Calculated properties

We ran r2SCAN on YRhWO6 (Pna21) and found that its density is 7.42 g/cm³, its energy above competing phases is 4 meV/atom and its cohesive energy is 6.27 eV/atom.